Computed values

[LDA+SOC] SnGe₂ [P3m1]: mean density of states in a window of roughly ±0.4 eV centred on EF = 0.093 states/eV per atom
[DFT-r2SCAN] Sr₂Sc₂CAs₂ [P6̄m2], neutral vacant C site, supercell size: 28 atoms: mean density of states in a window of roughly ±0.4 eV centred on EF = 0.401 states/eV per atom
[DFT-r2SCAN] Si₈CGe₇ [Amm2], substitutional Sb impurity at the Ge site (site 2 of 4), 7.14% Sb doping: mean density of states in a window of roughly ±0.4 eV centred on EF = 0.067 states/eV per atom
[DFT-PBE] Pt2Si3C3Sn2 [P3m1]: mean density of states in a window of roughly ±0.4 eV centred on EF = 0.258 states/eV per atom
[TPSS] Fe₂Co₃Ni₃ [P4̄m2]: mean density of states in a window of roughly ±0.4 eV centred on EF = 0.777 states/eV per atom, spin polarization near the Fermi level = -46.87 %, largest atomic spin magnetic moment = 2.720 μB
[DFT-r2SCAN] NbWMo [P3m1]: mean density of states in a window of roughly ±0.4 eV centred on EF = 0.467 states/eV per atom
[PW91] Ir2Pd [I4/mmm], In substituting for Ir, 1 in 18: mean density of states in a window of roughly ±0.4 eV centred on EF = 1.194 states/eV per atom
[DFT-PBE] HfZrGe2S8 [P422], N substituting for S, 6.25% N (remark: doubtful): mean density of states in a window of roughly ±0.4 eV centred on EF = 0.192 states/eV per atom